According to DFT-PBEsol, Si5 Te2 Ti9 [P2₁/c, #14] has a formation energy from the elements of -0.8 eV/atom.

According to vdW-DF3-opt2, As1 H7 Li2 N2 [P1, #1] has a formation energy from the elements of -0.4 eV/atom.

According to DFT-r2SCAN, Ni12 Sc1 Ti3 [Im-3m, #229] has a formation energy from the elements of -0.4 eV/atom.

According to DFT-r2SCAN, Zr3WC4 [Cmmm] has a formation energy from the elements of -0.7 eV/atom.

According to DFT-r2SCAN, Sr2LaTe3 [I4/mmm] has a formation energy from the elements of -1.9 eV/atom.

According to DFT-r2SCAN, K2 S2 Se3 Th1 Zn2 [Cmcm, #63] has a formation energy from the elements of -1.5 eV/atom.

According to DFT-r2SCAN, Ti6InGa [P-6m2] has a formation energy from the elements of -0.2 eV/atom.

At the r2SCAN+U level, Nb7 O32 Si1 Sn1 V7 [P1, #1] shows a formation energy from the elements of -2.7 eV/atom.

According to DFT-r2SCAN, Fe1 Si7 Y24 [Pm, #6] has a formation energy from the elements of -0.4 eV/atom.

At the DFT-r2SCAN level, ordered PtGe₀.₅Si₀.₅ [P2₁, #4] shows a formation energy from the elements of -0.4 eV/atom.

At the DFT-r2SCAN level, ordered CuGa₀.₅Al₀.₅Te₂ [I-4, #82] shows a formation energy from the elements of -0.4 eV/atom.

According to DFT-r2SCAN, Al3 Cd1 Ga35 N39 [R3, #146] has a formation energy from the elements of -0.7 eV/atom.

According to DFT-r2SCAN, ordered Cs₀.₅Na₀.₅Sn₀.₂₅Si₂.₇₅As₂.₅P₀.₅ [Pm, #6] has a formation energy from the elements of -0.3 eV/atom.

According to DFT-r2SCAN, TiS [P-6m2] has a formation energy from the elements of -1.7 eV/atom. Experiment gives TiS (P63/mmc) a formation enthalpy of -63.4 kcal/mol (298 K).

At the r2SCAN+rVV10 level, La2 Na2 Th5 [P-3m1, #164] shows a formation energy from the elements of 0.0 eV/atom.

According to r2SCAN+rVV10, CaSnS2 [R-3m] has a formation energy from the elements of -1.4 eV/atom.

At the r2SCAN+rVV10 level, Bi1 Na1 S1 Te1 [P2₁/m, #11] shows a formation energy from the elements of -0.7 eV/atom.

According to DFT-r2SCAN, Cd1 O2 Tl2 [R-3m, #166] has a formation energy from the elements of -0.9 eV/atom.

At the DFT-r2SCAN level, Er6 Mg23 [Fm-3m, #225] shows a formation energy from the elements of 0.0 eV/atom.

According to DFT-r2SCAN, Li3 N12 Ti8 [Cmmm, #65] has a formation energy from the elements of -1.5 eV/atom.

According to DFT-HSE06, O48 Sn15 Te1 Ti8 [Cmm2, #35] has a formation energy from the elements of -2.1 eV/atom.

According to r2SCAN+U, Ac4 Co3 O12 W1 [P2₁/c, #14] has a formation energy from the elements of -2.8 eV/atom.

At the DFT-r2SCAN level, CaCdBe(SO4)F4 [Pmma] shows a formation energy from the elements of -2.7 eV/atom.

At the r2SCAN+rVV10 level, Ga1 Li1 Mg1 Pt1 [P6₃mc, #186] shows a formation energy from the elements of -0.6 eV/atom.